ordered AlTeCl0.5Br0.5 (Cm) / HSE06+D3 / cell length a 15.36 angstrom / unit-cell parameter b 4.064 angstrom / c 6.520 angstrom / density 3.467 g/cm^3 / ⟨dNN⟩ 2.337 angstrom / ∠(a, c) of the conventional cell 92.08 °
CsAlC2S5O (P1) / PBEsol+D3(BJ) / energy of mixing ΔE_mix (reference states: CsAlC2O6 and CsAlC2S6, both in space group R-3) 35.77 meV per atom
ScGeTe (P4/nmm) / TM / volume per atom 21 Å³ per atom
CdZn5S4Se2 (P3m1) / DFT (LDA) / formation energy from the elements -0.8 eV atom⁻¹